Simulation summary

Calculations on Br3GeIn(10-10) surface [R-3] (8.4 Å slab) with DFT (PBEsol) yield an IP of 5.53 eV.
With hybrid DFT (HSE06), we obtain for CSb2Ti6(111) surface [Fm-3m] (4.8 Å slab) an IP of 4.22 eV.
With DFT (LDA), we obtain for the (010) surface of YMoN3 [P21/m] (5.4 Å film) an IP of 4.15 eV.
Calculations on BaO3Pd(010) surface [C2/m] (8.4 Å slab) with DFT (PBEsol) yield an IP of 4.94 eV.
Calculations on a sheet of CaTlI3 [P21/m] (2 layers) with hybrid DFT (HSE06) yield an IP of 6.39 eV.
Calculations on Ga_{In} (site 1 of 4) in a sheet of In4SSe3 (6.25% Ga substitution) with DFT (PBEsol) (remark: doubtful) yield an IP of 6.09 eV.
Calculations on the (110) surface of zinc-blende AlAs [F-43m] (4.0 Å film) with DFT (r2SCAN) yield an IP of 5.95 eV. In the lab, AlAs (F-43m) shows an ionisation energy of 6 eV.
With r2SCAN+D3(BJ)-ATM, we obtain for Cd2HgSSe2(110) surface [Cmc21] (12.8 Å slab) an IP of 5.93 eV.